Task: estimate the HSE06 on r2SCAN+rVV10 geometries result for a free-standing (011) slab of polar orthorhombic (Pca21) HfO$_{2}$ with 8 cation layers (polar c axis, Cl⁻ adsorption on the positive face and H⁺ adsorption on the negative face, 1 of each per 37 Å² surface cell) (remark: not checked against measurements; sensitive to the arrangement of H; the k-mesh can miss a band edge).
Answer: bulk-based EA of the positively polarized surface 3.54 eV and bulk-referenced electron affinity (negative polarization face) 0.66 eV

Q: What does r2SCAN+rVV10 give for a free-standing ($\bar{1}$11) slab of monoclinic (P21/c) Hf$_{0.5}$Zr$_{0.5}$O$_{2}$ with 5 cation layers (alternating Hf and Zr planes, 2 H$_{2}$O adsorbed per 44 Å² cell on each surface) (remark: not checked against measurements; sensitive to the arrangement of H; the k-mesh can miss a band edge)?
A: The bulk-referenced EA on the higher-vacuum-level side of the slab is 2.33 eV and the E$_{vac}$ − E$_{CBM}$(bulk) at the face with the lower vacuum level is 2.28 eV.